DFT results

Task: estimate the r2SCAN meta-GGA result for an O atom (bonded to 2 Ga and 1 Zn at 1.84 to 2.01 Å) in low-density a-InGaZnO4 (ρ = 5.24 g/cm³) (quenched structure 8, no defects) (remark: such values missed their lab check; a learned potential made the glass).
Answer: ¹⁷O quadrupole coupling C_Q (eQV_zz/h) -4.98 MHz and η (EFG) 0.80